DFT results

pyrochlore Mn2Sb2O7, S_O (4-fold site), 1 out of 28; HSE06 (remark: not the ground state; doubtful: it includes the strain energy of another functional's geometry); energy of substitution: 1.07 eV